r2SCAN predicts that the P_Ge defect (next to 4 Ge) in SnGe3 in R3m (8.33% P doping) has a unit cell dimension a of 4.199 angstrom, a length of lattice vector c of 20.33 angstrom, an average distance from the dopant site to its 4 nearest neighbors of 2.499 angstrom and a relative change in volume per atom of 0.101 %. r2SCAN+rVV10 gives a 2D slab of CaTlTeI in R3m (number of layers: 1) an average nearest-neighbor distance ⟨dNN⟩ of 3.157 angstrom, a thickness between the outermost atoms of 5.487 angstrom and a unit cell dimension a of 4.476 angstrom. LDA predicts that the C_As defect (site 1 of 2) in CaAsSe3 in P1 (substitution level 1/6) has a net spin magnetic moment per cell of 0.998 μB and a largest atomic spin magnetic moment of 0.327 μB. HSE06 gives the (100) surface of MgYAl4 in Immm (11.2 Å film) an E_vac − EF of 4.08 eV.